O vacancy in amorphous In–Ga–O with a cation ratio In:Ga of 1:2
functional: HSE06 (relaxed in HSE06) + transition-state theory with r2SCAN prefactors
remark: a learned potential made the glass; not checked against measurements
sample-to-sample spread (σ) of the diffusion activation energy Ea, q = +2, over 100–400 °C: 0.40 eV

O vacancy in amorphous In–Zn–O with a cation ratio In:Zn of 1:1
functional: HSE06 + transition-state theory with r2SCAN prefactors
remark: a learned potential made the glass; not checked against measurements
sample-to-sample spread (σ) of the diffusion activation energy Ea, q = +2, over 100–400 °C: 0.19 eV

oxygen vacancy in 1:1:2 amorphous In-Ga-Zn oxide (In:Ga:Zn cation ratio)
functional: HSE06 + transition-state theory with r2SCAN prefactors
remark: a learned potential made the glass; not checked against measurements
sample-to-sample spread (σ) of the diffusion activation energy Ea, q = +2, over 100–400 °C: 0.22 eV

H interstitial in amorphous In-Ga-Zn-O (In:Ga:Zn = 3:1:2)
functional: r2SCAN + transition-state theory
remark: a learned potential made the glass; the activation energy is too high, to judge by measurements
sample-to-sample spread (σ) of the diffusion activation energy Ea, q = +1, over 100–400 °C: 0.21 eV

O vacancy in low-density a-InGaZnO₄ (density 4.75 g/cm³)
functional: HSE06 + transition-state theory with r2SCAN prefactors
remark: a learned potential made the glass; not checked against measurements
sample-to-sample spread (σ) of the diffusion activation energy Ea, q = +2, over 100–400 °C: 0.13 eV

oxygen vacancy in 2:3:1 amorphous In-Ga-Zn oxide (In:Ga:Zn cation ratio)
functional: HISS + transition-state theory with r2SCAN prefactors
remark: a learned potential made the glass; not checked against measurements
sample-to-sample spread (σ) of the diffusion activation energy Ea, q = +2, over 100–400 °C: 0.30 eV

oxygen vacancy (V_O) in a-In₂O₃
functional: DD-PBE0 + transition-state theory with r2SCAN prefactors
remark: a learned potential made the glass; not checked against measurements
sample-to-sample spread (σ) of the diffusion activation energy Ea, q = +2, over 100–400 °C: 0.26 eV

H interstitial in amorphous In-Ga-Zn-O (In:Ga:Zn = 1:2:1)
functional: HISS + transition-state theory with r2SCAN prefactors
remark: a learned potential made the glass; the activation energy is too high, to judge by measurements
sample-to-sample spread (σ) of the diffusion activation energy Ea, q = +1, over 100–400 °C: 0.17 eV